With ωB97M-V//ωB97X-D3(BJ), we obtain for the reactant complex of the gas-phase abstraction Rh(Me-amd)(CO)2 + H → Rh(CH3NC(CH3)NCH2)(CO)2 + H2 (doublet; Me-amd: N,N'-dimethylacetamidinate) (remark: not checked against measurements) an enthalpy minus the summed enthalpies of the isolated reactants, all at 298 K of -108.2 kJ/mol.
Calculations on Lu1 Ni1 (Pnma, orthorhombic) (r2SCAN-relaxed structure, b < c < a) with r2SCAN + spin-orbit coupling + Boltzmann transport with a constant mean free path (remark: the same calculation in r2SCAN missed its lab check; so anisotropic that a polycrystal's value can lie far from the mean) yield a Hall carrier concentration n_H at 295 K (from the magnitude of the mean R_H) of 27.5 ×10²² cm⁻³ and a ratio of Hall mobility to mean free path (in nm) at 295 K of 0.157 cm2/V·s.
Calculations on interstitially dissolved H at the (112)[1-10] symmetric tilt boundary in θ-CuAl2 (one segregated atom for every 0.83 nm² of boundary) with DFT (PBEsol) (remark: not checked against measurements) yield a ground-state-site segregation energy from an interstitial site in bulk CuAl2 (negative if energetically favourable) of -0.10 eV.
With LAK on r2SCAN geometries, we obtain for an In atom (bonded to 5 O at 2.05 to 2.43 Å) in amorphous InGaZnO4 with a low mass density of 5.53 g cm⁻³ (melt-quench model no. 4, without defects) (remark: such values missed their lab check, which had only other elements; a learned potential made the glass) an indium-115 quadrupolar coupling C_Q of -205 MHz.
With HSE06 hybrid DFT, we obtain for C on O's site next to interstitial F in alpha-quartz SiO2 (P3221) (charge 0, spin 1/2, about C1 symmetry, nucleus: Si with 3 O at 1.61 Å and 1 C at 1.82 Å, 1.82 Å from the atom with the most spin, mean of 2 alike) (remark: the isotropic part lacks core polarization) a ²⁹Si isotropic hf coupling (A_xx + A_yy + A_zz)/3 of 48.7 MHz and a b(²⁹Si) (A∥ = a + 2b) of -2.05 MHz.
Calculations on the reaction N-H* + SiMe3(OMe) → N-SiMe3* + MeOH (first ligand exchange) on beta-Si3N4 (0001) surface, 6.0 NH2/nm² + 6.0 NH/nm² (periodic surface cell, 1.50 nm²) with RPBE//r2SCAN+rVV10 (remark: r2SCAN+rVV10 missed its lab check on barriers) yield a surface reaction barrier from the adsorbed reactant, E_act of 2.01 eV, an apparent activation energy (TS relative to the separated reactants) of 2.22 eV, an energy barrier of the reverse surface reaction, from adsorbed products of 1.18 eV and an overall barrier height, largest energy difference between any state and a later, higher one, counting desorption of 2.22 eV.
Calculations on Hf2CuSi4 (Cmcm) (r2SCAN structure, axes c < a < b) with LAK yield a ballistic conductance per unit area across the (001) plane of 0.368 ×10¹⁵ S/m², a ballistic conductance per unit area across the (100) plane of 0.420 ×10¹⁵ S/m², a ballistic conductance per unit area across the (010) plane of 0.177 ×10¹⁵ S/m², a ballistic conductance per unit area across the (110) plane of 0.418 ×10¹⁵ S/m², a ballistic conductance per unit area across the (101) plane of 0.355 ×10¹⁵ S/m² and a ballistic conductance per unit area across the (011) plane of 0.368 ×10¹⁵ S/m².
With HSE06 hybrid DFT, we obtain for C on S's site in 3R-MoS2 (R3m) (on the 3a site with 3 Mo neighbours at a mean 2.40 Å, with the pure elements as reservoirs) (remark: not checked against measurements) an energy of defect formation with the Fermi level at the gap centre of 3.86 eV, a defect charge state q (E_F at midgap) of -1 e, a ΔE_f(q = 0) with the Fermi energy at the VBM of 3.89 eV and a ΔE_f(q = -1) with the Fermi energy at the VBM of 4.53 eV.
With B2GP-PLYP-D3(BJ)//ωB97X-D3(BJ), we obtain for the gas-phase dissociative electron attachment e⁻ + InCl3(NCMe) → InCl2(NCMe) + Cl⁻ (NCMe: acetonitrile) (remark: not checked against measurements) a thermochemical onset at 0 K of 0.44 eV.
With ωB97X-D3(BJ), we obtain for the product complex of the gas-phase ligand exchange AlF3 + Al(CH3)3 → Al(CH3)F2 + Al(CH3)2F (singlet) a relative entropy at 298 K and 1 bar (vs. separated reactants) of -165.0 J/(mol K), a d(F–Al) of the additional bond between the reactants of 1.85 Å, a F-Al Mayer bond order (extra bond between the reactants) of 0.53 and a sum of Hirshfeld charges on the atoms of the first reactant of -0.06 e.
With ωB97X-D3(BJ), we obtain for gaseous GaClI⁻ (singlet, anion of: chloroiodogallium) a net Hirshfeld charge on the Ga atom of -0.05 e, a net Hirshfeld charge on the Cl atom of -0.45 e and a net Hirshfeld charge on the I atom of -0.50 e.
Calculations on the breakup of the free negative ion IrF2Cl⁻ into IrFCl and F⁻ fragments with ωB97M-V//ωB97X-D3(BJ) (remark: not checked against measurements; a ground state's spin is unsure) yield a dissociation energy at 0 K of 3.12 eV.
Calculations on P21/c-phase ZrO2 doped with silicon (3.12% of cations) and containing uncompensated oxygen vacancies (1.56% of oxygen sites) (zero pressure, one Zr31SiO63 SQS) with r2SCAN+rVV10 (remark: not checked against measurements) yield an energy difference from the polar Pca2_1 phase, E − E(Pca2_1) of -14.3 meV per formula unit.
With r2SCAN meta-GGA, we obtain for an In atom (bonded to 5 O; 3.25 Å from the defect) at an O vacancy holding two H (charge +2; as one H on metal and a hydroxyl; the missing O was bonded to 1 In, 1 Ga and 1 Zn; nearest metals Zn at 1.7 Å, Ga at 2.0 Å, In at 2.8 Å, Zn at 3.3 Å and Zn at 3.3 Å) in amorphous In-Ga-Zn-O (In:Ga:Zn = 5:1:6) (remark: such values missed their lab check, which had only other elements; a learned potential made the glass) an indium-115 quadrupolar coupling C_Q of 220 MHz and an EFG asymmetry parameter η of 0.08.
Calculations on the gas-phase reaction Al(CH3CH(CH2)CH3)Br2 → Al(CH3CHCH2)Br2 + CH3 with CCSD(T)//PBE0-D3(BJ) (remark: not checked against measurements) yield an enthalpy change for the reaction at 298 K of 330.2 kJ/mol.
Calculations on tetragonal (P42/nmc) Hf0.5Zr0.5O2 with Gd on 6.25% of the cation sites and compensating vacancies on 1.56% of the O sites (clamped to the polar phase's (001) plane at 0% biaxial strain, in its own lowest orientation, one quasi-random Hf15Zr15Gd2O63 cell) with DFT-LDA (remark: not checked against measurements) yield an average ion-clamped dielectric constant ε_∞ of 5.29.